DFT results

crystal & symmetry & method & result \\
\hline
Ba2OS & Pmn21 & r2SCAN+rVV10 & √⟨u_a²⟩ of Ba at 298 K 0.104 Å; rms vibrational amplitude of Ba in the b direction at 298 K 0.100 Å; u$_{rms}$,∥c(Ba, 298 K) 0.115 Å; √⟨u_a²⟩ of O at 298 K 0.116 Å; rms vibrational amplitude of O in the b direction at 298 K 0.118 Å; u$_{rms}$,∥c(O, 298 K) 0.141 Å \\
RbBe$_{2}$F$_{5}$ & C2, No. 5 & DFT (r2SCAN) & √⟨u_a²⟩ of F at 298 K 0.140 Å; rms vibrational amplitude of F in the b direction at 298 K 0.149 Å; u$_{rms}$,∥c(F, 298 K) 0.166 Å \\
BaGa2GeS6 & P1 & DFT (r2SCAN) & √⟨u_a²⟩ of Ge at 298 K 0.094 Å; rms vibrational amplitude of Ge in the b direction at 298 K 0.097 Å; u$_{rms}$,∥c(Ge, 298 K) 0.103 Å; √⟨u_a²⟩ of S at 298 K 0.113 Å; rms vibrational amplitude of S in the b direction at 298 K 0.110 Å; u$_{rms}$,∥c(S, 298 K) 0.110 Å \\
Ag$_{2}$SiF$_{6}$ & C2/m, No. 12 & DFT (r2SCAN) & √⟨u_a²⟩ of F at 298 K 0.181 Å; rms vibrational amplitude of F in the b direction at 298 K 0.202 Å; u$_{rms}$,∥c(F, 298 K) 0.173 Å \\
Y$_{3}$AuS$_{6}$ & P-1, No. 2 & DFT (r2SCAN) & √⟨u_a²⟩ of Y at 298 K 0.090 Å; rms vibrational amplitude of Y in the b direction at 298 K 0.103 Å; u$_{rms}$,∥c(Y, 298 K) 0.104 Å; √⟨u_a²⟩ of Au at 298 K 0.088 Å; rms vibrational amplitude of Au in the b direction at 298 K 0.075 Å; u$_{rms}$,∥c(Au, 298 K) 0.078 Å \\
ScTi$_{2}$VO$_{6}$ & P1, No. 1 & r2SCAN+U & √⟨u_a²⟩ of Sc at 298 K 0.066 Å; rms vibrational amplitude of Sc in the b direction at 298 K 0.064 Å; u$_{rms}$,∥c(Sc, 298 K) 0.068 Å; √⟨u_a²⟩ of Ti at 298 K 0.063 Å; rms vibrational amplitude of Ti in the b direction at 298 K 0.062 Å; u$_{rms}$,∥c(Ti, 298 K) 0.062 Å \\
Mg₂MnWO₆ & R3, no. 146 & r2SCAN+U & u$_{rms}$,∥c(Mg, 298 K) 0.078 Å; r.m.s. amplitude of thermal vibration of Mg transverse to the c-axis at T = 298 K 0.074 Å; u$_{rms}$,∥c(Mn, 298 K) 0.083 Å; r.m.s. amplitude of thermal vibration of Mn transverse to the c-axis at T = 298 K 0.073 Å; u$_{rms}$,∥c(W, 298 K) 0.057 Å; r.m.s. amplitude of thermal vibration of W transverse to the c-axis at T = 298 K 0.057 Å \\
CuIn2SeS3 & P1 & DFT (r2SCAN) & √⟨u_a²⟩ of Cu at 298 K 0.127 Å; rms vibrational amplitude of Cu in the b direction at 298 K 0.144 Å; u$_{rms}$,∥c(Cu, 298 K) 0.131 Å; √⟨u_a²⟩ of In at 298 K 0.127 Å; rms vibrational amplitude of In in the b direction at 298 K 0.131 Å; u$_{rms}$,∥c(In, 298 K) 0.121 Å \\
SiC$_{2}$N$_{6}$H$_{12}$F$_{6}$ & C2/m, No. 12 & r2SCAN+rVV10 & √⟨u_a²⟩ of F at 298 K 0.145 Å; rms vibrational amplitude of F in the b direction at 298 K 0.165 Å; u$_{rms}$,∥c(F, 298 K) 0.194 Å \\
ZrAsO$_{4}$ & Cm, No. 8 & DFT (r2SCAN) & √⟨u_a²⟩ of O at 298 K 0.100 Å; rms vibrational amplitude of O in the b direction at 298 K 0.107 Å; u$_{rms}$,∥c(O, 298 K) 0.101 Å \\